[PBEsol] In₂NAs(112̄0) (space group No. 156), slab thickness = 7.7 Å: surface energy = 0.29 J/m²